First-principles data

DFT (PBE) predicts that tetragonal SrIrSi₃ (space group No. 107) has an atomic volume of 18.5 Å³ per atom.

r2SCAN+U gives orthorhombic CoFeSiO₄ (space group No. 74) an atomic volume of 9.8 Å³ per atom.

DFT (r2SCAN) predicts that cubic Cu₆VO₈Br (space group No. 225) has an atomic volume of 11.4 Å³ per atom.

DFT (r2SCAN) gives tetragonal BaWO₄ an atomic volume of 16.8 Å³ per atom.

r2SCAN+rVV10 gives orthorhombic TlBiCdTe₃ (space group No. 63) an atomic volume of 33.0 Å³ per atom.

DFT (r2SCAN) predicts that tetragonal BaCuTeF (space group No. 129) has an atomic volume of 23.0 Å³ per atom.

r2SCAN+rVV10 gives cubic Cs₂GeBr₆ (space group No. 225) an atomic volume of 33.3 Å³ per atom.

DFT (r2SCAN) gives cubic ThFe₄As₁₂ (space group No. 204) an atomic volume of 16.7 Å³ per atom.

DFT (r2SCAN) predicts that orthorhombic RbMn₂P₂H (space group No. 63) has an atomic volume of 19.4 Å³ per atom.

DFT (PBE) gives tetragonal BaZnAsH (space group No. 129) an atomic volume of 21.6 Å³ per atom.

DFT (r2SCAN) predicts that K4OCl2 (space group I4/mmm) has an atomic volume of 29.2 Å³ per atom.

DFT (PBE) gives CaSc2Te4 (space group R-3m) an atomic volume of 32.0 Å³ per atom.